compound  symmetry  theory  correction by diffusion Monte Carlo to the cohesive energy [eV per atom]
SrNaBr3  R-3, #148  diffusion Monte Carlo on cohesion (with LDA's fixed nodes, against r²SCAN+rVV10)  -0.04
HP3-SiS2  -  diffusion Monte Carlo on cohesion (with LDA's fixed nodes, against r²SCAN)  -0.02